Simulation summary

r2SCAN predicts that TiMo₄ in R3̄m, rhombohedral has an ε′(633 nm) of -1.3 and an absorptive part ε2 of the complex permittivity for 633 nm light of 30.
HSE06 predicts that Ba₂TiVO₆ in I4/mmm, tetragonal has a theoretical energy gap of 2.03 eV.
r2SCAN predicts that Mn₃Fe in Immm, orthorhombic has a mean Mn Bader volume of 12.4 Å^3 and a mean Fe Bader volume of 13.3 Å^3.
r2SCAN predicts that La₄RuPt in C2/c, monoclinic has a theoretical energy gap of 0.00 eV.
r2SCAN gives Mg₂ZnNpO₆ in R3, rhombohedral a μ_Np of 1.04 μB.
r2SCAN gives HfMo₃Mn₈ in P3m1, trigonal a net magnetic moment μ of 0.00 μB per atom.
r2SCAN gives Ca3Cd2Tl in Cmmm a Cd 4d electron count per atom (filled states) of 10, a barycentre of the filled part of the Cd 4d band referenced to the Fermi energy of -8.96 eV, a Tl 6s electron count per atom (filled states) of 1.8, a barycentre of the filled part of the Tl 6s band referenced to the Fermi energy of -6.60 eV, a Tl 6p electron count per atom (filled states) of 3.3 and a barycentre of the filled part of the Tl 6p band referenced to the Fermi energy of -1.39 eV.
r2SCAN predicts that Ti5Pd5Cu2 in C2/m has an imaginary dielectric function ε2 (interband only) at 0.5 eV of 70, an imaginary dielectric function ε2 (interband only) at 0.75 eV of 51, an imaginary dielectric function ε2 (interband only) at 1 eV of 41, an imaginary dielectric function ε2 (interband only) at 1.25 eV of 35, an imaginary dielectric function ε2 (interband only) at 1.5 eV of 28 and an imaginary dielectric function ε2 (interband only) at 2 eV of 21.